Computed values

Task: estimate the r2SCAN result for Ba1 La1 Mg10 (space group Pmmm).
Answer: shear modulus 22.9 GPa, Young's modulus 56.0 GPa, Poisson ratio 0.22, density 2.59 g/cm³, hydrostatic bulk modulus 33.2 GPa and universal anisotropy index 0.25

Task: estimate the r2SCAN result for La3RhPt2Sn3 (space group P-62m).
Answer: shear modulus 47.4 GPa, Young's modulus 123 GPa, Poisson ratio 0.30, density 9.89 g/cm³, hydrostatic bulk modulus 101 GPa and universal anisotropy index 0.09

Task: estimate the r2SCAN result for Ca3 Cl2 O4 Si1 (space group P2₁/c).
Answer: shear modulus 30.0 GPa, Young's modulus 73.6 GPa, Poisson ratio 0.23, density 2.73 g/cm³, hydrostatic bulk modulus 42.5 GPa and universal anisotropy index 0.44

Q: What does r2SCAN give for NbFeIrPt (space group I-4m2)?
A: The shear modulus is 118 GPa, the Young's modulus is 306 GPa, the Poisson ratio is 0.30, the density is 15.1 g/cm³, the hydrostatic bulk modulus is 252 GPa and the universal anisotropy index is 0.93.